With DFT (PBE), we obtain for the O4VW (010) surface in Cmmm (6.7 Å film) a near-Fermi-level density of states (DOS, window half-width ≈ 0.2 eV) of 0.605 states/eV per atom.